Computed values

HCl/GeO2(110) (rutile, 5.6 molecules nm⁻² adsorbed on the clean surface) (1.07 nm² cell) was studied in r²SCAN+rVV10 (remark: from a provisional projection; sensitive to the slab's thickness), where its initial-state average ICOHP of the back bonds to O left unbroken, for surface Ge that gains 1 added Cl neighbours equals -6.25 eV and its final-state average ICOHP of the unbroken back bonds to O of surface Ge atoms having 1 added Cl neighbors equals -5.44 eV.
Within HSE06, the Ge_{Zr}-Nb_{Zr} complex in monoclinic ZrO2 (P21/c) (charge -2, spin 1/2, about C1 symmetry, nucleus: Zr with 7 O at 2.05 to 2.28 Å, 3.42 Å from the atom with the most spin) is found to have a Voronoi atomic spin population ρ of 0.008 electrons, a s-orbital spin population in the atom's PAW sphere of 0.003 electrons and a d-projected spin magnetization within the atom's PAW sphere of 0.006 electrons.
The C_{O}-Ca_{Al} complex in corundum (Al2O3) (charge 0, spin 1/2, about C1 symmetry, nucleus: Al with 6 O at 1.84 to 2.02 Å, 2.56 Å from the atom with the most spin) was studied in PBEsol on HSE06 geometries (remark: this charge is never the stable one), where its aluminum-27 nuclear quadrupole coupling eQV_zz/h equals 1.90 MHz and its Voronoi atomic spin population ρ equals 0.006 electrons.
A free-standing (111) nanofilm (thickness 1.09 nm) of Al2Sc (Fd-3m) (9 atomic layers, both faces Al-terminated and cut 1.64 Å above the next Sc layer) was studied in r²SCAN, where its relaxed interlayer distance between layers 1 and 2 from the top equals 1.425 Å, its relaxed interlayer distance between layers 2 and 3 from the top equals 0.713 Å and its relaxed interlayer distance between layers 3 and 4 from the top equals 0.619 Å.
Within HSE06 on r²SCAN+rVV10 geometries, layered hexagonal Al0.75Sc0.25N co-doped with 4.17 cat% Zn and 4.17 cat% Zr, held flat (stress-free, one quasi-random Al32Sc12Zr2Zn2N48 cell) (remark: not checked against measurements) is found to have a VBM position with the wurtzite VBM as zero, anion-aligned of 0.87 eV and a lowest unoccupied level relative to that of the wurtzite phase, aligned at the anions of -0.14 eV.
Within r²SCAN, Zr on Si's site next to interstitial O in alpha-quartz SiO2 (P3221) (in its lowest form at each charge) (remark: not checked against measurements) is found to have a V_rel (q = 0) of 31.1 Å^3, a strain derivative of the formation energy in charge state 0 under tensile biaxial strain in the (001) plane of -108 meV/%, a minimum ∂E_form/∂ε over orientations, uniaxial tension along [100] with lateral relaxation, charge state 0 of -68 meV/% and a dE_f/dε for uniaxial stress ∥ [100] (ε > 0 in tension, q = 0, max. over orientations) of -20 meV/%.
Within r²SCAN, Pt on Si's site next to Sn on Si's site in diamond cubic Si (Fd-3m) (charge 0) (remark: such values missed their lab check; the ground state's spin is unsure; one k-point can split like atoms by about 0.3 eV; the frozen core may make Si's shifts 10 to 20% too large) is found to have a defect-induced change in the 2p binding energy of one silicon atom 5.1 Å from the center of the defect (initial-state model, relative to the perfect crystal) of 0.10 eV.
Si2H6 adsorbed on the Ru/Si-terminated (110) facet of RuSi with CsCl-type structure at an Cl precoverage of 7.2 per nm² (0.97 nm² cell) was studied in RPBE//rev-vdW-DF2 (remark: the same calculation in rev-vdW-DF2 missed its lab check on clean surfaces; the surface itself rearranges; the layer rearranges into a higher form than its reference, and a lower one may exist), where its ΔE_ads (negative for stable adsorption) equals -0.35 eV.
Within DD-PBE0 on HSE06 geometries, the Be_{Ga}-V_{O} complex in β-Ga2O3 (C2/m) (charge 0, spin 1/2, on the Ga site with 4 O at a mean 1.84 Å and the O site with 3 Ga at a mean 1.91 Å, about Cs symmetry, nucleus: O with 4 Ga at 1.88 to 2.07 Å, 2.06 Å from the atom with the most spin) (remark: this charge is never the stable one) is found to have a ¹⁷O isotropic hyperfine coupling constant of -145 MHz, an electron–nuclear dipolar coupling constant T for ¹⁷O (A∥ = A_iso + 2T) of -9.80 MHz, a ¹⁷O nuclear quadrupole coupling e²Qq/h of -2.53 MHz and a Voronoi atomic spin population ρ of 0.078 electrons.
Within scalar-relativistic LDA, a neutral La atom interacting with a neutral Re atom in vacuum (lowest electronic state found, head-on collision, by centre-of-mass energy) (remark: not checked against measurements; lacks spin-orbit coupling, which matters here) is found to have a minimum internuclear distance at a collision energy of 1 eV of 1.742 Å, a minimum internuclear distance at a collision energy of 3 eV of 1.700 Å, a minimum internuclear distance at a collision energy of 10 eV of 1.599 Å, a minimum internuclear distance at a collision energy of 30 eV of 1.445 Å, a minimum internuclear distance at a collision energy of 100 eV of 1.225 Å and a minimum internuclear distance at a collision energy of 300 eV of 1.003 Å.
interstitial Mg in borosilicate glass at 4 B : 15 Si (charge 0, mean over cells' lowest sites) was studied in DD-PBE0 on r²SCAN geometries (remark: not checked against measurements; the glass is a bond-switching model), where its solution energy relative to an isolated Mg atom equals -0.31 eV.
a supported antimony cluster of 2 atoms on uncovered CoSi2(111) (Si-Co-Si trilayer-terminated) (lowest heaped or upright form) was studied in r²SCAN+rVV10, where its r_min(Sb-Sb) within the cluster equals 2.52 Å, its shortest distance to a surface Co atom equals 2.44 Å, its Bader net charge on the supported cluster (positive = electron-deficient) equals 0.13 e, its Σm_Hirshfeld over the cluster atoms (spin only) equals 0.0 Bohr magnetons and its E_adh (vs. isolated cluster at its as-adsorbed geometry, positive if bound) equals 1.76 eV.